{"formula": "tetragonal Mg4VO5", "sg": "I4/m", "xc": "r²SCAN+DMFT on the frontier bands at 600 K", "instantaneous on-site magnetic moment along a single axis from dynamical mean-field theory applied to the frontier bands [μB]": 3}